formula  space group  functional  remark  hole eff. mass (directional harmonic avg.) [m_0]
Sc4Se4TeS  C2/m, #12  rev-vdW-DF2  -  0.311
Cs2Cu2HfSe4 (cesium copper hafnium selenide)  P1, #1  DFT-r2SCAN  doubtful  0.985